Calculated properties

[r²SCAN] Hf₂Pt₉Ga in P4/mmm, #123: electronic density of states near the Fermi level (within about 0.4 eV) = 0.363 states/eV per atom
[DD-r²SCANH] GaSO3H in P-1: theoretical band gap = 7.5 eV
[r²SCAN] Sc₂ZrGa₂, (101)-oriented film, film thickness ~12 Å, plane indexed on the ordered lattice, Sn replacing the outermost Ga atoms: electronic density of states near the Fermi level (within about 0.2 eV) = 1.021 states/eV per atom
[HSE] Sc3Ru2Au in P4/mmm, neutral Au-on-Ru antisite, 24-atom cell, from the pure elements (remark: doubtful: it includes the strain energy of another functional's geometry): defect formation energy = 0.2 eV
[r²SCAN+rVV10] Zr2SnPtS8 in P-3m1: lattice parameter a = 3.634 Å, unit-cell edge length c = 22.83 Å
[GGA-PBEsol] FeCoNi₄S₈ in I4̄m2, #119, neutral Co antisite on the Ni site, vs. pure elements, 28 atoms/cell: defect formation energy = -0.3 eV
[PET-OMAD-S (machine-learned potential)] Ba₃Mg₆CuAg₂In₃ in Fmm2, #42: ΔH_f = -0.2 eV per atom
[r²SCAN] NiAuZn₆ in P4/mmm, #123, neutral Au vacancy, 32-atom simulation cell: electronic density of states near the Fermi level (within about 0.4 eV) = 0.283 states/eV per atom
[PET-OMat-S (machine-learned potential)] MnFeB₂ in Amm2, #38: lowest zone-center optical phonon frequency (negative if imaginary) = 254.0 1/cm
[r²SCAN] CdHg2Zn3Se6 in Pmm2: average volume per atom = 26 Å^3/atom
[WC] BaVAsO₆ in P312, #149, (112̄0)-oriented surface, 10.0 Å thick film: VBM depth below vacuum = 7.3 eV
[GGA-PBEsol] Sc₂In₃ in P4/m, #83, (100)-oriented surface, 10.6 Å thick film: E_surf = 1.2 J m⁻²
[GGA-PBEsol] ordered Cs₁.₅Rb₀.₅CdPb in Pm, #6: formation energy referenced to the Cmcm phases of Cs₂CdPb and Rb₂CdPb = 1.422 meV/atom
[TM] IrAg₂CuAl₄ in P3m1, #156, neutral Ag antisite on the Al site (next to 3 Ir), 32-atom simulation cell: electronic density of states near the Fermi level (within about 0.4 eV) = 0.268 states/eV per atom
[HSE] CdIn₂Se₄ in Fmm2, #42, substitutional Sc on the In site (site 2 of 2), 1 of 8 replaced: theoretical widest gap in the density of states around E_F = 1.922 eV, theoretical occupied-unoccupied gap = 1.922 eV [observed: undoped CdIn2Se4 (phase not stated): band gap 1.55 eV (298 K)]
[r²SCAN+D3(BJ)-ATM] HfWO₄ in I4₁md, #109: average volume per atom = 12 Å^3/atom
[rVV10] SnZnTe₂ in P6₃mc, #186, nanosheet, 2 monolayers: theoretical E_g (direct) = 0.740 eV
[PET-OMAD-S (machine-learned potential)] ordered Ge₁.₇₅Si₀.₂₅C in P3m1, #156, neutral Si antisite on the Ge site (site 3 of 7), vs. pure elements, 36 atoms/cell: defect formation energy = -0.6 eV
[HLE16] RbNaMgO₂ in C2/c, #15: theoretical E_g (direct) = 4.441 eV
[vdW-DF-C09] TiCoNiZn in I4̄m2, #119, (100)-oriented surface, 7.7 Å thick film (remark: doubtful: it includes the strain energy of another functional's geometry): E_surf = 2.9 J m⁻²
[HSEsol] HfTa4Ir5 in P4/mmm, (110) surface, 6.1 Å film: theoretical band gap = 0.0 eV
[HSE] BaScAuTe₃ in P2₁/m, #11, (010)-oriented surface, 13.0 Å thick film: VBM depth below vacuum = 5.0 eV
[BEEF-vdW] TiNbMnRu in P4mm, #99: electronic density of states near the Fermi level (within about 0.4 eV) = 0.415 states/eV per atom
[BEEF-vdW] IrNi4, (100) film, about 8 Å thick ({310} on the underlying cubic axes), with Pt for the outermost Ni: net magnetization = 0.6 μB per atom
[MGGAC] Pt₅CdP in P4/mmm, #123, substitutional Al on the Cd site, 1 of 4 replaced: electronic density of states near the Fermi level (within about 0.4 eV) = 0.337 states/eV per atom
[r²SCAN] LaCuRhGe₂ in I4̄m2, #119, (100)-oriented surface, 4.2 Å thick film: E_surf = 1.2 J m⁻²
[r²SCAN-L] fluorite-type PtSn₂ in Fm3̄m, #225, (311)-oriented surface, 3.9 Å thick film: electronic density of states near the Fermi level (within about 0.2 eV) = 0.660 states/eV per atom
[revPBE0] ordered In₀.₆Ga₀.₄P₀.₆Sb₀.₄ in Cm, #8, substitutional Al on the Ga site (next to 2 P and 2 Sb), 1 of 6 replaced: theoretical widest gap in the density of states around E_F = 1.327 eV, theoretical occupied-unoccupied gap = 1.327 eV
[r²SCAN+SOC] HfPdIn in P6̄2m, #189, (101̄0)-oriented surface, 19.7 Å thick film (remark: doubtful: it includes the strain energy of another functional's geometry): E_surf = 1.8 J m⁻²
[GGA-PBEsol] FeNi14Si in P4/mmm, neutral H interstitial, 32-atom cell, from the pure elements: defect formation energy = -0.2 eV
[PET-OMat-S (machine-learned potential)] YSc₆InSiN₇ in P1, #1, pair in the close arrangement: energy of the pair relative to the two isolated defects = -3.879 eV
[GGA-PBEsol] Au₂C₃S₃ in P1̄, #2: average volume per atom = 17 Å^3/atom